Simulation summary

- Ca2Ir7Al12 in P-6: r2SCAN states at Fermi level with spin-orbit coupling 0.34 per eV per atom, cohesive energy with spin-orbit coupling 5.21 eV/atom
- orthorhombic Ta<sub>3</sub>MnFe<sub>2</sub> in Cmmm: r2SCAN states at Fermi level with spin-orbit coupling 0.54 per eV per atom, cohesive energy with spin-orbit coupling 5.91 eV/atom
- tetragonal Sr<sub>2</sub>Pt<sub>4</sub>AgAs<sub>3</sub> in P-4m2: r2SCAN states at Fermi level with spin-orbit coupling 0.41 per eV per atom
- orthorhombic SrRhSn<sub>2</sub> in Cmcm: r2SCAN states at Fermi level with spin-orbit coupling 0.49 per eV per atom